DFT results

Calculations on O interstitial near the interface of SiO2 on both c-plane faces of 4H-SiC (model no. 3) (0.3 Å into the 4H-SiC from interface 1, the Si face, (0001), of 4H-SiC against SiO2, bonded to 2 Si at charge 0, bonded to 2 Si at charge -2) with r2SCAN (remark: one site in one model; shallow levels aren't counted; the defect moves or rebonds away from this site; its depth differs with its charge) yield an equilibrium charge state for EF = E_VBM of 4H-SiC of 0.00 e and a stable charge state for EF at the 4H-SiC conduction band minimum of -2 e.
With TASK, we obtain for a Si vacancy near the Al2O3/4H-SiC(0001) interface (SiC side of interface 2 between C-face 4H-SiC(000-1) and Al2O3, depth 1.4 Å, site with bonds to 4 C) (remark: one site in one model; shallow levels aren't counted; the defect moves or rebonds away from this site; includes a wider rearrangement of the stack) an equilibrium charge state for EF = E_VBM of 4H-SiC of 2 e and a stable charge state for EF at the 4H-SiC conduction band minimum of 0.00 e.